Simulation summary

- Hf3Si4C7 (R3m), on the lattice of Ti3Si4C7: DFT-PBEsol (remark: without LO-TO splitting) highest phonon wavenumber at q = 0 (without LO–TO splitting) 955 1/cm